Task: estimate the transition-state theory on rev-vdW-DF2//r2SCAN+rVV10 result for the reaction Ru(tmm)(CO)3 → C7H5O3Ru* + H* (by C-H scission, on the surface's metal atoms; Ru(tmm)(CO)3 = tricarbonyl(trimethylenemethane)ruthenium) on W(110)-(2×1)-O (0.5 ML, threefold hollow sites) (at a gas pressure of 10 Pa, in a 1.13 nm² simulation cell) (remark: this method missed its lab check on sticking probabilities; a bond of the adsorbed molecule is much longer than in the gas; a lower, reacted state exists; a structure isn't fully relaxed; assumes that the H is carried off; the saddle may be that of another motion).
Answer: common logarithm of the net per-site reaction rate in s⁻¹ at 150 °C, competition from other reactions ignored -3.8, common logarithm of the net per-site reaction rate in s⁻¹ at 250 °C, competition from other reactions ignored -3.3, common logarithm of the net per-site reaction rate in s⁻¹ at 350 °C, competition from other reactions ignored -2.9 and common logarithm of the net per-site reaction rate in s⁻¹ at 450 °C, competition from other reactions ignored -2.6

Q: What does transition-state theory on rev-vdW-DF2//r2SCAN+rVV10 give for the reaction Mo(CO)3(cht·H)* + H2 → Mo(CO)2(cht·H)(H2)* + CO on Mo(cht)(CO)3-dosed a-TiO2, 4.1 OH/nm², i.e. O-H* + Mo(cht)(CO)3 → O-Mo(CO)3(cht·H)* (at a gas pressure of 10 Pa, in a 1.46 nm² simulation cell) (remark: not checked against measurements; a lower path may exist; one patch of a glass that a learned potential made; the ligand could probably leave far faster unaided)?
A: The common logarithm of the net per-site reaction rate in s⁻¹ at 150 °C, competition from other reactions ignored is -7.0, the common logarithm of the net per-site reaction rate in s⁻¹ at 250 °C, competition from other reactions ignored is -4.8, the common logarithm of the net per-site reaction rate in s⁻¹ at 350 °C, competition from other reactions ignored is -3.4 and the common logarithm of the net per-site reaction rate in s⁻¹ at 450 °C, competition from other reactions ignored is -2.4.